Computed values

According to r2SCAN+U, trigonal CoF$_6$MgSr (10-11) (space group No. 163) (terminated by F over SrF (out of SrF$_2$) and Co, from the bulk band edges) has an electron affinity of 2.0 eV.

At the hybrid DFT (HSE06) level, double perovskite La$_2$O$_6$TiZn (1 0 -1) (terminated by O over O and O, from the bulk band edges) shows an electron affinity of 1.9 eV.

According to DFT (r2SCAN), rhombohedral Cu$_3$SeTe$_3$V (0001) (space group No. 160) (terminated by V over 3 Te, from the bulk band edges) has an electron affinity of 3.6 eV.

According to DFT (r2SCAN), tetragonal ordered Mg$_{0.25}$Zn$_{0.75}$S (0 0 1) (space group No. 121) (terminated by a half layer of Zn over 2 S, from the bulk band edges) has an electron affinity of 3.1 eV.

According to hybrid DFT (HSE06), monoclinic Cu$_4$Gd$_4$Rb$_2$S$_9$ (1 0 0) (space group No. 12) (terminated by a half layer of S over Rb, from the bulk band edges) has an electron affinity of 2.8 eV.

According to hybrid DFT (HSE06), the (100) surface of CsOH·3H2O (space group P21/c) (ending in 2 H over 2 O, from the bulk band edges) has an electron affinity of 0.8 eV.

At the hybrid DFT (HSE06) level, monoclinic Au$_2$P$_2$Se$_6$Tl$_2$ (1 0 0) (space group No. 12) (terminated by Tl over Se and 2 Se, from the bulk band edges) shows an electron affinity of 3.6 eV.

At the hybrid DFT (HSE06) level, the (11-20) surface of Na3Ca3AlP4 (space group P63mc) (ending in Na (out of NaCaP) over CaP (out of NaCaP) and NaCaAlP2, from the bulk band edges) shows an electron affinity of 0.9 eV.

At the hybrid DFT (HSE06) level, orthorhombic GaO$_4$V (0 1 0) (space group No. 63) (terminated by a half layer of Ga over 2 O, from the bulk band edges) shows an electron affinity of 4.8 eV.

According to hybrid DFT (HSE06), the (001) surface of SmCuS2 (space group P21/c) (ending in half a plane of S over Cu, from the bulk band edges) (remark: 4f levels left out) has an electron affinity of 3.7 eV.

According to r2SCAN+U, the (0001) surface of BaSrFe4O8 (space group P-31m) (ending in half a plane of BaO2 over 2 Fe, from the bulk band edges) has an electron affinity of 1.7 eV.

At the DFT (r2SCAN) level, the (100) surface of Cd4Al6O12Te (space group I-43m) (ending in half a plane of Al over 2 Cd, from the bulk band edges) shows an electron affinity of 4.7 eV.

At the hybrid DFT (HSE06) level, the (112) surface of Ti2Pt2GaBi (space group I-42d) (ending in half a plane of Ti over GaBi, from the bulk band edges) shows an electron affinity of 3.1 eV.

According to hybrid DFT (HSE06), tetragonal O$_3$SnSr (1 1 0) (terminated by Sr$_2$O$_2$ over O, from the bulk band edges) has an electron affinity of 2.0 eV.

According to hybrid DFT (HSE06), the (010) surface of TeO2 (space group C2/c) (ending in Te over 2 O, from the bulk band edges) has an electron affinity of 2.0 eV.

According to hybrid DFT (HSE06), orthorhombic BaO$_4$TlV (1 0 1) (space group No. 62) (terminated by 2 O over Tl, from the bulk band edges) has an electron affinity of 1.8 eV.